[r²SCAN with HSE06's shift] amorphous Sn77Mg16Zn7 oxide (remark: a learned potential made the glass): index of refraction at 633 nm = 2.028
[r²SCAN+rVV10] amorphous Al44Ta39Hf17 oxide (remark: a learned potential made the glass): k_min(300 K) in the Cahill-Pohl model = 0.98 W m⁻¹ K⁻¹, Cahill-Pohl minimum thermal conductivity at high temperature = 1.1 W m⁻¹ K⁻¹, v_L = 5.08 km s⁻¹, transverse sound velocity = 2.73 km s⁻¹
[r²SCAN+rVV10] melt-quenched amorphous As7S20Se73 (remark: a learned potential made the glass): volumetric mass density = 3.816 g/cm^3, modulus of elasticity = 11.445 GPa, average CN = 2.067, bond length averaged over all bonds = 2.314 Å, energy of formation = 0.082 eV per atom
[r²SCAN+rVV10] melt-quenched amorphous In2O3-Ga2O3-MgO-ZnO (26.9 mol% Ga2O3, 20.2 mol% MgO and 11.8 mol% ZnO, balance In2O3) (remark: a learned potential made the glass): electronic dielectric constant ε_el = 4.05, static dielectric constant (electronic + ionic) = 14.6
[r²SCAN+rVV10] melt-quenched amorphous Si0.53H0.26N0.11C0.1 (mass density 2.254 g cm⁻³) (remark: a learned potential made the glass; the alloy has partly unmixed; this method failed its lab check; its conductivities tend to be low): κ_AF(300 K) = 0.662 W m⁻¹ K⁻¹, thermal diffusivity coefficient at 300 K = 0.360 mm²/s
[r²SCAN] a-B22Co78 (remark: a learned potential made the glass; this method failed its lab check): κ_lat at T = 300 K = 0.96 W m⁻¹ K⁻¹
[r²SCAN] a-Ti37Zr63 (remark: a learned potential made the glass; some cells are partly ordered): density d = 5.92 g/cm^3
[HSE] amorphous GeO2, interstitial F, mean over sites (remark: this method failed its lab check; a learned potential made the glass): acceptor ionization energy (0/−) = 1.82 eV, E_CBM - E(0/−) = 3.41 eV